DFT results

Task: estimate the DFT-r2SCAN result for Sr3PtP4 in Immm.
Answer: ħω_p (intraband, unscreened) 1.64 eV, unscreened plasma energy (minimum over polarisation directions) 0.61 eV, energy of the lowest plasmon mode 13.64 eV, solar absorptance of an opaque sample 69 %, visible light transmission (VLT) through a 10 nm film 47 % and width of the hyperbolic region 0.06 eV

Task: estimate the DFT-r2SCAN result for ThTcAsN in P4/nmm.
Answer: ħω_p (intraband, unscreened) 2.83 eV, unscreened plasma energy (minimum over polarisation directions) 0.43 eV, energy of the lowest plasmon mode 16.97 eV, solar absorptance of an opaque sample 58 %, visible light transmission (VLT) through a 10 nm film 24 % and width of the hyperbolic region 0.13 eV